compound, case, functional, remark, result
a free-standing (011) film of 8 cation layers cut from polar orthorhombic (Pca21) HfO2, "polar axis c, with 3 × (O replaced by NH) on each face per 37 Å² cell", HSE06 on r2SCAN+rVV10 geometries, not checked against measurements; sensitive to the arrangement of H; the k-mesh can miss a band edge, bulk-referenced electron affinity (positive polarization face) -0.65 eV; electron affinity from the bulk CBM at the negative polar surface 0.73 eV
M-phase (P21/c) ZrO2 (010) film with 6 layers of metal ions and vacuum on both sides, "1 HF(ads) per side per cell, cell area 27 Å²", r2SCAN+rVV10, not checked against measurements; sensitive to the arrangement of H; the k-mesh can miss a band edge, "electron affinity from the bulk CBM, averaged over both surfaces 3.69 eV"